DFT results

Compound	System	Theory	Remark	Result
the reaction Rh(acac)(CO)2* + O* → Rh(acac)(CO)* + CO2* on Rh(211) precovered with 7.9 O per nm²	1.78 nm² cell, acac: acetylacetonate	optB88-vdW//rev-vdW-DF2	the same calculation in rev-vdW-DF2 missed its lab check on clean surfaces' barriers; the surface itself rearranges; the layer rearranges into a higher form than its reference, and a lower one may exist; the barrier may be too high, as the path starts above the reactants' lowest state; the barrier may be too low, as DFT didn't follow the whole path; DFT didn't follow the whole path	activation barrier from the separately adsorbed reactants 2.56 eV
the reaction H2* + Cl* → HCl* + H* on Ni/Si-terminated NiSi(010) (axes b < a < c)	-	rev-vdW-DF2	this method missed its lab check	activation barrier from the separately adsorbed reactants 0.85 eV
reaction MoCp2Cl2* + Si* → MoCp2Cl* + SiCl* on Mo(110) precovered with 11.4 Si per nm²	supercell area of 1.75 nm²	RPBE//rev-vdW-DF2	the surface itself rearranges	activation barrier from the separately adsorbed reactants 0.32 eV
CH2C(O)CCHCHC* + O* → CHC(O)CCHCHC* + OH* on Pt(111)	-	optB88-vdW//rev-vdW-DF2	the same calculation in rev-vdW-DF2 missed its lab check	activation barrier from the separately adsorbed reactants 1.20 eV
reaction Ru(acac)2(CO)2* + H* → Ru(acac)(CO)2* + Hacac* on Al/Ru-terminated RuAl(110)	Hacac: acetylacetone (enol), acac: acetylacetonate	rev-vdW-DF2	this method missed its lab check; the saddle is only one stage's, and another may be higher; DFT didn't follow the whole path	activation barrier from the separately adsorbed reactants 2.20 eV
elementary step CH3OH* + O* ⟶ CH3O* + OH* on O-precovered Ru(0001) at 9.8 O per nm²	supercell area of 1.02 nm²	r²SCAN+rVV10//rev-vdW-DF2	the same calculation in rev-vdW-DF2 missed its lab check on clean surfaces' barriers	activation barrier from the separately adsorbed reactants 0.39 eV; reverse activation barrier from the separately adsorbed products 0.13 eV; energy of the transition state less that on the clean surface, both relative to the gas 0.35 eV
Hf(NH2)F* + H* → Hf(NH2)* + HF* on HfN(100) (Hf/N termination)	-	optB88-vdW//rev-vdW-DF2	the same calculation in rev-vdW-DF2 missed its lab check; freeing the products takes more than this barrier; the path's real top is probably higher; only an estimate, as no saddle converged; a reactant or product has no intact minimum	activation barrier from the separately adsorbed reactants 3.19 eV
the reaction Al(N(CH3)2)3* + ZrBr4* → Al(N(CH3)2)3Br* + ZrBr3* on Al-terminated D023-ZrAl3(110)	-	RPBE//rev-vdW-DF2	-	activation barrier from the separately adsorbed reactants 1.20 eV
CHCHCCHCH* + O* → CHCHCCHC* + OH* on Ir(100)	-	RPBE//rev-vdW-DF2	a lower minimum lies just before the saddle	activation barrier from the separately adsorbed reactants 0.74 eV
reaction Al(CH3CH(CH2)CH3)3* + CuI* → Al(CH3CH(CH2)CH3)3I* + Cu* on Al/Cu-terminated θ-CuAl2(101)	-	optB88-vdW//rev-vdW-DF2	the same calculation in rev-vdW-DF2 missed its lab check; only an estimate, as no saddle converged	activation barrier from the separately adsorbed reactants 0.29 eV
MoCl5* + SiH3* → MoCl4* + SiH3Cl* on the Mo/Si-terminated tetragonal MoSi2(110) surface	-	optB88-vdW//rev-vdW-DF2	the same calculation in rev-vdW-DF2 missed its lab check	activation barrier from the separately adsorbed reactants 0.59 eV
reaction Ti(N(CH3)2)2Cl2* + SiI3* → Ti(N(CH3)2)2Cl* + SiClI3* on Si-terminated C49-TiSi2(021) (axes a < c < b)	-	RPBE//rev-vdW-DF2	the surface itself rearranges; an adsorbate has partly split; further bonds break past the saddle	activation barrier from the separately adsorbed reactants 1.01 eV
reaction Sc(N(CH3)2)2* + H* → Sc(N(CH3)2)* + HN(CH3)2* on Sc/Si-terminated ScSi(010) (axes c < a < b)	-	r²SCAN+rVV10//rev-vdW-DF2	the same calculation in rev-vdW-DF2 missed its lab check; the saddle is only one stage's, and another may be higher; a lower minimum lies just before the saddle; DFT didn't follow the whole path	activation barrier from the separately adsorbed reactants 1.72 eV
reaction Co(EtCp)2* + H* → Co(EtCp)* + EtCpH* on Co/Si-terminated CoSi2(110)	EtCpH: 1-ethylcyclopentadiene	optB88-vdW//rev-vdW-DF2	the same calculation in rev-vdW-DF2 missed its lab check; DFT didn't follow the whole path	activation barrier from the separately adsorbed reactants 1.67 eV
surface step Si2H6* + Br* → SiH3SiH2* + HBr* on the Si-terminated NbSi2(10-12) surface carrying 6.5 preadsorbed Br per nm²	supercell area of 1.53 nm²	rev-vdW-DF2	this method missed its lab check on clean surfaces' barriers; the surface itself rearranges; an adsorbed state may be short-lived; the barrier may be too high, as the path starts above the reactants' lowest state; the layer rearranges into a higher form than its reference, and a lower one may exist	activation barrier from the separately adsorbed reactants 2.08 eV